Computed values

Formula, Space group, System, Functional, Result
BeSi2Sb2, C2, -, r2SCAN+rVV10, density 4.39 g/cm³; energy above competing phases 44 meV/atom; cohesive energy 3.78 eV/atom
tetragonal ThCr2Ge2, "I4/mmm, No. 139", -, DFT (PBEsol), formation energy -0.36 eV/atom
Ca2Hf5O12, P-1, -, DFT (r2SCAN), magnetic moment 0.00 μB/atom
rhombohedral In2N, "R3m, No. 160", NSP calculation, DFT (r2SCAN), volume 19.6 Å³/atom
rhombohedral MgBeO2, "R-3m, No. 166", -, hybrid DFT (HSE06), computed least direct gap 5.23 eV
trigonal SrSc2TiS6, "P-3m1, No. 164", -, DFT (r2SCAN), magnetic moment 0.00 μB/atom
tetragonal Zr3Cu5, "I4/mmm, No. 139", -, DFT (r2SCAN), largest atomic moment 0.28 μB; magnetisation 0.11 T; size of the spin polarisation at Fermi level 26 %; lead of parallel spins over the best other order 5 meV per magnetic atom
trigonal ordered Sc0.8Al0.2N, "P3m1, No. 156", -, DFT (r2SCAN), density 4.10 g/cm³; energy above competing phases 39 meV/atom; cohesive energy 6.40 eV/atom; states at Fermi level 0.06 per eV per atom
monoclinic ordered Mg0.25Hg0.75O, "C2, No. 5", -, r2SCAN+rVV10, density 10.31 g/cm³; energy above competing phases 72 meV/atom; cohesive energy 2.95 eV/atom
trigonal Li2Fe2Os2O9, "P-3c1, No. 165", (10-10) face, DFT (r2SCAN), ionization potential 5.11 eV
monoclinic CrGa4Ge, "C2, No. 5", -, DFT (r2SCAN), volume 18.5 Å³/atom
Ba2AgAu6, Amm2, -, DFT (r2SCAN), density 11.33 g/cm³; energy above competing phases 39 meV/atom; cohesive energy 3.60 eV/atom; states at Fermi level 0.28 per eV per atom
CrB-type ScGa, -, -, DFT (r2SCAN), density 4.78 g/cm³; energy above competing phases -35 meV/atom; cohesive energy 4.12 eV/atom; states at Fermi level 0.65 per eV per atom
SbB2O3F3, P1, -, r2SCAN+rVV10, bulk modulus 39 GPa
orthorhombic CoRhAs, "Pnma, No. 62", -, DFT (PBEsol), formation energy -0.22 eV/atom
monoclinic Mg2CoSe3, "Cm, No. 8", -, r2SCAN+rVV10, density 4.65 g/cm³; energy above competing phases 34 meV/atom; states at Fermi level 0.06 per eV per atom